Computed values

Formula, Space group, Method, Mixing energy relative to GeSiO₄ and SnSiO₄ in the C2 structure [meV atom⁻¹]
SnGeSi₂O₈, P1, r²SCAN, -5.840